Calculated properties

r2SCAN+rVV10 gives HI3O8 [P21/c] an electron density of states mass of 0.74 m_e, an effective density of conduction states at 300 K of 1.6e+19 per cm³, a distance to the next conduction band of 0.64 eV, a hole mass of 2.7 m_e, a hole density of states mass of 3.7 m_e and an effective density of valence states at 300 K of 1.8e+20 per cm³. r2SCAN meta-GGA gives HfMnRu2 [Fm-3m] a states at the Fermi level of 0.64 per eV per atom. r2SCAN+rVV10 shifted to the HSE06 gap gives monoclinic K$_3$Ce$_2$ZrSe$_6$ [C2/m] a refractive index at long wavelengths of 2.62, an electronic permittivity of 6.84, a refractive index at 589 nm of 2.27, a birefringence at long wavelengths of 0.541, a birefringence at 589 nm of 0.450 and an onset of direct absorption at 1 per μm of 0.70 eV. r2SCAN+rVV10 predicts that C21H13ClO [P-1] has a nearest neighbours (C–H) of 1.08 Å, a nearest neighbours (C–O) of 1.23 Å, a nearest neighbours (C–C) of 1.36 Å and a nearest neighbours (C–Cl) of 1.74 Å. r2SCAN meta-GGA predicts that tetragonal Ba$_2$Pd$_4$AuSb$_3$ [P$\bar{4}$m2] has a permittivity at 633 nm (ε1) of -2.6 and a permittivity at 633 nm (ε2) of 11. r2SCAN+U gives monoclinic Ca$_3$CoNb$_2$O$_9$ [P2$_1$/c] a distance to the next valence band of its spin of 0.00 eV. r2SCAN meta-GGA predicts that tetragonal Cr$_3$PdN [P$\bar{4}$m2] (remark: metallic, and in good metals electrons carry most of the heat) has a bulk over shear modulus of 1.84, a longitudinal sound speed of 5.91 km/s, a transverse sound speed of 3.32 km/s, a mean sound speed of 3.69 km/s, a Debye temperature of 473 K and a minimum lattice thermal conductivity of 1.3 W/(m K). r2SCAN meta-GGA predicts that tetragonal TiVMnFe [P4mm] has a mean interband ε2 from 800 to 2500 nm of 34. r2SCAN+rVV10 shifted to the HSE06 gap gives monoclinic Na$_3$Sr$_2$NbSe$_6$ [C2/m] a refractive index at 589 nm (at 12° from c) of 2.91, a refractive index at 589 nm (along b) of 3.35 and a refractive index at 589 nm (at 33° from a) of 3.40. r2SCAN+rVV10 predicts that K3NpTi2Te6 [C2/m] has a formation energy of -1.15 eV/atom. HSE06 hybrid DFT predicts that monoclinic La$_2$AlCrS$_6$ [P2$_1$/c] has a theoretical least direct gap of 1.73 eV. r2SCAN meta-GGA gives monoclinic Ba$_2$Ni$_2$As$_2$N [C2/m] a nearest neighbours (Ni–N) of 1.79 Å, a nearest neighbours (Ni–As) of 2.38 Å and a nearest neighbours (Ba–N) of 2.82 Å. r2SCAN+rVV10 gives K2LiLaBr6 [P21/c] an electrons per atom (filled shells, K 3p) of 6.0, a band centre from the valence band top (filled shells, K 3p) of -11.55 eV, an electrons per atom (filled shells, La 5d) of 1.7, an electrons per atom (filled shells, La 4f) of 0.2, a band centre from the valence band top (filled shells, La 4f) of -0.46 eV and an electrons per atom (filled shells, Br 4p) of 5.6. r2SCAN+rVV10 predicts that monoclinic (H$_3$O)$_2$ZrF$_6$ [C2/c] has a mean Bader basin volume (Zr) of 9.2 Å³, a mean Bader basin volume (O) of 17.0 Å³, a mean Bader basin volume (H) of 1.2 Å³ and a mean Bader basin volume (F) of 14.1 Å³. r2SCAN+U+rVV10 predicts that trigonal PbHgMnCl$_6$ [P$\bar{3}$1c] has a formation energy of -1.23 eV/atom. r2SCAN+U predicts that triclinic La$_4$MgTi$_3$O$_{12}$ [P$\bar{1}$] has a Curie temperature of 22 K, a mean field temperature of 40 K, a Curie Weiss temperature of 40 K, a magnon bandwidth of 45 meV, a spin wave stiffness of 50 meV Å² and an exchange stiffness of 0.16 pJ/m. r2SCAN meta-GGA predicts that Tl₂PaTaO₈ [Cmmm] has an electrons per atom (filled shells, Tl 6s) of 0.7, a band centre from the valence band top (filled shells, Tl 6s) of -5.39 eV, an electrons per atom (filled shells, Tl 6p) of 0.7, a band centre from the valence band top (filled shells, Tl 6p) of -3.18 eV, an electrons per atom (filled shells, Pa 6d) of 1.5 and a band centre from the valence band top (filled shells, Pa 6d) of -3.24 eV. r2SCAN+U predicts that triclinic BeCr$_2$PaO$_6$ [P1] has a hole mass (at 18° from the normal to the bc plane) of 2.8 m_e and a hole mass (at 17° from [011]) of 20 m_e. r2SCAN+U gives cubic LaCu$_3$Rh$_4$O$_{12}$ [Im$\bar{3}$] a colour CIELAB (L*) of 68, a colour CIELAB (a*) of -3, a colour CIELAB (b*) of 1 and a colour CIELAB (C*) of 3. r2SCAN+rVV10 predicts that orthorhombic InBi$_5$ [Cmmm] has a field gradient Vzz (In) of 8.13 ×10²¹ V/m², a field gradient's asymmetry (In) of 0.57, a quadrupole coupling size (In) of 152 MHz and a highest NQR line (In) of 24.6 MHz. r2SCAN meta-GGA gives cubic Mg$_6$Pd$_{16}$Si$_7$ [Fm$\bar{3}$m] a field gradient Vzz (Mg) of 0.99 ×10²¹ V/m², a field gradient's asymmetry (Mg) of 0.00, a quadrupole coupling size (Mg) of 4.76 MHz and a highest NQR line (Mg) of 1.43 MHz. r2SCAN meta-GGA predicts that rhombohedral Ba$_3$SrBiO$_6$ [R$\bar{3}$] has an elastic constant (C15) of -1.5 GPa. r2SCAN meta-GGA predicts that K3HgF7 [Cm] has a site moments (Hg) of 0.50 μB. r2SCAN+rVV10 gives C2H9N9O [P-1] an electron effective mass of 8.90 m_e.